Computed values

When LiZrIrSi (space group F-43m) is calculated with HSE06, the C44 is 108.0 GPa, the Poisson's ratio (Hill) is 0.289, the longitudinal wave speed cL in a polycrystal is 5.677 km s⁻¹, the polycrystalline transverse sound velocity is 3.094 km s⁻¹ and the Debye temperature (elastic) is 420.2 K.
When Pt12FeNi2 (space group I4/m) is calculated with SevenNet-0 (machine-learned potential), the C44 is 72.72 GPa, the Poisson's ratio (Hill) is 0.406, the longitudinal wave speed cL in a polycrystal is 3.854 km s⁻¹, the polycrystalline transverse sound velocity is 1.533 km s⁻¹ and the Debye temperature (elastic) is 210.3 K.